Computed values

Compound, Space group, System, Functional, Result
trigonal Sc₂H₂IBr₃, P3m1, -, r²SCAN, electron effective mass 1.60 m0
monoclinic CoAuNa₂O₄, Cm, +1.5% (100) biaxial strain, HSE12s, volume per atom 14.5 A^3/atom
rhombohedral Cu₂LiSr, R3̄m, -, GGA-PBEsol, room-temperature resistivity 10.7 μΩ-cm
Mg2SCl2, R-3m, -, rev-vdW-DF2, volume per atom 20.5 A^3/atom
hexagonal SnAu₄Y, P6/mmm, -, LDA, N(E) within ~0.2 eV of EF 0.452 states/eV per atom
monoclinic CuAg₂SiSSe₃, Cm, -, LDA, N(E) within ~0.2 eV of EF 0.638 states/eV per atom
tetragonal Sn₂BeMgAs₄, I4̄, -, PET-OMAD-S (machine-learned potential), wavenumber of the lowest-lying optical phonon at the Brillouin zone centre (negative if imaginary) 63.25 cm-1
orthorhombic Ga₂Au₃B, Pmm2, -, GGA-PBEsol, formation energy per atom 0.18 eV/atom